First-principles data

r²SCAN-D4//ωB97X-D3(BJ) gives the gas-phase formation of Ti(NH₂)₄ and HBr from Ti(NH₂)₃Br and NH₃ by protonolysis (remark: the same calculation in ωB97M-V missed its lab check on transition metals' reaction enthalpies) a 298 K reaction enthalpy of 108.2 kJ/mol.
ωB97M(2)//PBE0-D3(BJ) predicts that the gas-phase reaction CH2CHNCCH2 → CH2CNH + C2H2 (remark: not checked against measurements) has a ΔH_298K of reaction of 139.0 kJ/mol.